1. crystalline ScTiN₂/a-HfO₂, interfacial oxygen 4.5 nm⁻²: r2SCAN with HSE06 band edges (remark: a learned potential made the glass; doubtful) p-SBH 3.07 eV
2. Au(111)/rhombohedral LaAlO₃(112̄0) interface: r2SCAN+rVV10 with HSE06 band edges (remark: this method failed a lab check: a barrier's change between two metals on one substrate) n-SBH 2.04 eV, p-SBH 3.21 eV
3. LaGa₂(0001)/HfB₁₂(100): r2SCAN+rVV10 work of separation (WoS) 3.05 J/m^2, closest atomic contact across the interface 2.47 Å, Φ(film) − Φ(substrate) -1.30 eV
4. Te in place of As at the interface of Pd(001) on GaAs(001), 1.56×10¹⁴ per cm²: DFT (r2SCAN) (remark: a lone dopant may differ; an idealized interface; this method failed its lab check on Si and Ge) ΔSBH for electrons (doped − undoped) -0.11 eV
5. InTaO₄(110)/Gd₂O₃(110): r2SCAN+rVV10 work of separation (WoS) 2.74 J/m^2, closest atomic contact across the interface 1.96 Å, dipole potential step across the interface 2.01 eV
6. Pnma LaYO3(100) on F-43m ZnSe(100): r2SCAN+rVV10 work of separation (WoS) 0.92 J/m^2, closest atomic contact across the interface 1.93 Å, dipole potential step across the interface -1.37 eV
7. CuAl₂(101)/Mo₅Si₃(100): r2SCAN+rVV10 work of separation (WoS) 3.74 J/m^2, closest atomic contact across the interface 2.29 Å, Φ(film) − Φ(substrate) 0.30 eV
8. crystalline Hf3TiN4 on amorphous Al2O3: r2SCAN with HSE06 band edges (remark: a learned potential made the glass; doubtful) p-SBH 3.246 eV
9. Ga in place of Si at the interface of NiSi(101) on Si(111), 1.95×10¹⁴ per cm²: DFT (r2SCAN) (remark: an idealized interface; this method failed its lab check) energy at the Si site in bulk NiSi relative to the main interface site 0.40 eV
10. GaP(100)/Rh₂O₃(100): r2SCAN+rVV10 work of separation (WoS) 2.55 J/m^2, closest atomic contact across the interface 2.04 Å, dipole potential step across the interface -0.13 eV
11. substitutional Sn on Ge or Si sites at the Si₀.₇₅Ge₀.₂₅/Si(110) interface, 1.19×10¹⁴ per cm²: hybrid DFT (HSE06) (remark: the alloy is an ordered stand-in) segregation energy from bulk Si -0.02 eV, bulk-to-interface segregation energy ΔE_seg (Si₀.₇₅Ge₀.₂₅ bulk reference) -0.02 eV, partitioning energy (bulk Si₀.₇₅Ge₀.₂₅ minus bulk Si) 0.01 eV, change in ΔEv and ΔEc (Si₀.₇₅Ge₀.₂₅ − Si) 0.00 eV
12. ScB₂(101̄1)/CuBSe₂(101): r2SCAN+rVV10 (remark: this method failed a lab check: work of separation) work of separation (WoS) 2.01 J/m^2
13. Tl(0001) on polar orthorhombic hafnia-type ZrO₂(210): r2SCAN+rVV10 film–substrate separation 2.25 Å
14. In(101) on LaGaO₃(120): r2SCAN+rVV10 (remark: this method failed a lab check: a work of adhesion's change between two substrates) interfacial cleavage energy 0.73 J/m^2, metal–substrate work of adhesion Wa (not exceeding 2σ_metal) 0.73 J/m^2, wetting angle θ 65 °
15. InGaAs₂(100) [zincblende (110)]/Ca₂Ta₂O₇(110): r2SCAN+rVV10 work of separation (WoS) 0.41 J/m^2, closest atomic contact across the interface 1.92 Å, dipole potential step across the interface 1.66 eV
16. Ta₂AlC(0001)/ZrTe₃(001): r2SCAN+rVV10 work of separation (WoS) 2.04 J/m^2, closest atomic contact across the interface 2.78 Å, Φ(film) − Φ(substrate) 0.32 eV